SG4 predicts that FrScTe2 [No. 194] has a hole mass (harmonic mean over directions) of 0.319 m_e, a shear modulus (Hill average) of 18.10 GPa, a Young's modulus (Hill average) of 45.60 GPa, an elastic constant C11 of 49.25 GPa and an elastic constant C12 of 19.78 GPa.